Compound & Space group & Functional & Shear modulus [GPa] & Young's modulus [GPa] \\
\hline
Mg2Ge3O8 & P4332 & DFT (r2SCAN) & 63 & 167 \\
Mg$_{18}$GeSe$_{6}$S$_{13}$ & R$\bar{3}$ & r2SCAN+rVV10 & 53 & 130 \\
MgZnAs2 & Pca21 & DFT (r2SCAN) & 32 & 81 \\
ScGeAsO$_{6}$ & P312 & r2SCAN+rVV10 & 112 & 283 \\
Ni$_{2}$GaBi & P4/nmm & DFT (r2SCAN) & 27 & 69 \\
Sc$_{5}$GeNb$_{18}$S$_{36}$ & P312 & r2SCAN+rVV10 & 63 & 154 \\
Ni$_{4}$TiGeRe$_{4}$Te$_{2}$O$_{28}$ & P312 & r2SCAN+U+rVV10 & 39 & 97 \\
KPbCl$_{3}$ & Pnma & r2SCAN+rVV10 & 8 & 20 \\
K3ScBr6 & R-3 & r2SCAN+rVV10 & 5 & 14 \\
Ag$_{2}$CdSnTe$_{2}$Se$_{2}$ & Fmm2 & r2SCAN+rVV10 & 12 & 33 \\
CoRuAlSi & F$\bar{4}$3m & DFT (r2SCAN) & 102 & 268 \\
Mo$_{5}$As$_{2}$P$_{4}$ & P$\bar{6}$m2 & DFT (r2SCAN) & 97 & 248 \\
Tl$_{2}$ZrTeO$_{6}$ & R3 & DFT (r2SCAN) & 18 & 45 \\
RbScTe$_{2}$O$_{8}$ & P2/c & r2SCAN+rVV10 & 40 & 103 \\
CdPoO$_{3}$ & R$\bar{3}$ & DFT (r2SCAN) & 33 & 87 \\
SmLuO2I2 & P4mm & DFT (r2SCAN) & 19 & 46 \\
SrSiN$_{2}$ & P2$_{1}$/c & DFT (r2SCAN) & 39 & 104 \\
Sr$_{21}$Gd$_{2}$O$_{24}$ & P2/m & DFT (r2SCAN) & 57 & 142 \\
SrB$_{4}$O$_{7}$ & Pmn2$_{1}$ & DFT (r2SCAN) & 131 & 310 \\
Nb$_{3}$Co$_{2}$Au$_{3}$ & P4/mmm & DFT (r2SCAN) & 44 & 121 \\
Mg$_{3}$V$_{9}$O$_{16}$ & P$\bar{4}$m2 & DFT (r2SCAN) & 63 & 171 \\
LuAlO3 & P21/m & DFT (r2SCAN) & 73 & 192 \\
NaLiSi10O21 & P-1 & r2SCAN+rVV10 & 33 & 76 \\
Cu$_{6}$MnHfSb$_{6}$F$_{42}$ & R$\bar{3}$ & DFT (r2SCAN) & 13 & 26 \\
Nb$_{16}$Sn$_{5}$C$_{12}$ & P$\bar{6}$m2 & r2SCAN+rVV10 & 110 & 280 \\
K$_{7}$Cu$_{5}$Au$_{24}$ & Immm & DFT (r2SCAN) & 28 & 74 \\
LaInTeO$_{6}$ & P$\bar{3}$1c & DFT (r2SCAN) & 54 & 142 \\
Ti$_{3}$NbIn$_{2}$N$_{2}$ & P3m1 & DFT (r2SCAN) & 87 & 220 \\
LiTlBa$_{2}$Mg$_{4}$W$_{2}$O$_{8}$(PO$_{4}$)$_{4}$ & R3 & DFT (r2SCAN) & 40 & 98 \\
Ba$_{2}$PtAu$_{2}$ & Amm2 & DFT (r2SCAN) & 17 & 45 \\
Ir$_{3}$CdSn$_{4}$ & Pmn2$_{1}$ & DFT (LDA) & 47 & 127 \\
Ti$_{2}$TaAl & I4/mmm & DFT (r2SCAN) & 67.2 & 174 \\